Relaxed structures from a DFT study of SiH3(NiPr2) adsorbed on a free monolayer of WS2

They can include metastable forms and reference structures, such as a clean host or a free molecule. Learned potentials proposed many of the starting structures, and made any amorphous part.

A slab (C6H17NS32SiW16), relaxed in r2SCAN+rVV10 with the first atom held:
73
Lattice="12.6823 0 0 -6.3411 10.9832 0 0 0 24" pbc="T T F"
S 1.585 0.915 5
S 4.758 0.915 5.004
S 7.927 0.915 5.006
S 11.096 0.915 5.004
S 0 3.661 5.003
S 3.172 3.661 5.002
S 6.343 3.66 5.005
S 9.512 3.66 5.006
S -1.585 6.406 5.003
S 1.586 6.407 5.001
S 4.758 6.406 5.002
S 7.928 6.405 5.004
S -3.169 9.152 5.003
S 0.001 9.153 5.004
S 3.171 9.154 5.004
S 6.341 9.152 5.003
W 0 1.83 6.564
W 3.171 1.829 6.564
W 6.342 1.83 6.568
W 9.513 1.83 6.568
W -1.585 4.577 6.566
W 1.586 4.576 6.564
W 4.758 4.577 6.566
W 7.927 4.576 6.568
W -3.17 7.322 6.566
W 0 7.322 6.564
W 3.173 7.322 6.563
W 6.342 7.322 6.566
W -4.755 10.067 6.563
W -1.585 10.068 6.566
W 1.586 10.067 6.567
W 4.757 10.068 6.566
S 1.586 0.913 8.123
S 4.755 0.915 8.129
S 7.927 0.915 8.13
S 11.099 0.915 8.13
S 0 3.66 8.127
S 3.172 3.659 8.125
S 6.341 3.661 8.131
S 9.513 3.661 8.131
S -1.584 6.407 8.129
S 1.587 6.41 8.121
S 4.757 6.407 8.128
S 7.927 6.407 8.129
S -3.171 9.153 8.128
S 0 9.151 8.129
S 3.172 9.151 8.129
S 6.343 9.152 8.128
H 2.989 5.324 10.604
H 0.268 5.356 10.625
H 2.842 1.551 10.746
H 1.607 3.685 10.658
H 0.309 1.58 10.767
H 2.925 6.949 11.281
H 0.407 6.984 11.283
H 3.754 2.846 11.542
H -0.556 2.92 11.543
C 2.915 5.886 11.538
C 2.849 2.238 11.596
C 0.324 2.279 11.608
C 1.6 3.117 11.595
C 0.377 5.925 11.551
H 3.802 5.665 12.135
H -0.506 5.742 12.165
C 1.643 5.519 12.305
H 2.899 1.631 12.505
H 0.255 1.697 12.53
N 1.609 4.101 12.687
H 1.653 6.086 13.244
Si 1.963 3.683 14.314
H 1.486 2.305 14.589
H 3.411 3.723 14.68
H 1.266 4.651 15.199

A slab (C6H17NS32SiW16), relaxed in r2SCAN+rVV10 with the first atom held:
73
Lattice="12.6823 0 0 -6.3411 10.9832 0 0 0 24" pbc="T T F"
S 1.585 0.915 5
S 4.756 0.913 5.003
S 7.926 0.915 5.002
S 11.096 0.914 5.002
S -0.001 3.662 5.004
S 3.17 3.661 5.005
S 6.34 3.66 5.005
S 9.511 3.661 5.005
S -1.586 6.405 5.003
S 1.585 6.405 5.005
S 4.755 6.405 5.005
S 7.925 6.404 5.004
S -3.172 9.151 5.002
S -0.001 9.151 5.003
S 3.17 9.15 5.003
S 6.34 9.151 5.002
W -0.001 1.83 6.563
W 3.17 1.829 6.564
W 6.341 1.829 6.566
W 9.512 1.83 6.566
W -1.586 4.575 6.568
W 1.585 4.575 6.568
W 4.755 4.574 6.568
W 7.926 4.575 6.568
W -3.171 7.319 6.564
W -0.001 7.32 6.565
W 3.17 7.321 6.568
W 6.34 7.321 6.566
W -4.758 10.067 6.564
W -1.587 10.066 6.566
W 1.585 10.068 6.564
W 4.755 10.067 6.565
S 1.583 0.917 8.124
S 4.755 0.915 8.126
S 7.927 0.915 8.128
S 11.098 0.914 8.128
S -0.001 3.659 8.13
S 3.17 3.658 8.131
S 6.34 3.658 8.13
S 9.511 3.659 8.13
S -1.586 6.407 8.13
S 1.584 6.406 8.13
S 4.756 6.406 8.13
S 7.926 6.406 8.129
S -3.175 9.147 8.125
S 0.002 9.15 8.124
S 3.169 9.153 8.129
S 6.339 9.151 8.127
H 3.182 0.022 10.42
H -1.585 9.731 10.376
H 0.633 10.716 10.912
H -5.596 10.87 10.861
H -4.812 9.285 11.023
H 5.682 0.918 11.132
H 0.178 8.272 11.228
H 2.058 1.998 11.317
C -1.288 9.84 11.428
C -4.88 10.288 11.449
C -3.51 10.963 11.459
C -0.252 10.961 11.508
H -1.412 7.7 11.761
C -0.684 8.507 11.855
C 2.731 1.421 11.957
H 3.708 1.906 11.955
N -2.515 10.147 12.171
H 6.404 0.131 12.543
H -5.279 10.204 12.463
H -0.331 8.537 12.89
H 2.335 1.457 12.975
Si -2.682 9.724 13.831
H -2.942 8.276 14.063
H -3.824 10.486 14.388
H -1.46 10.063 14.612
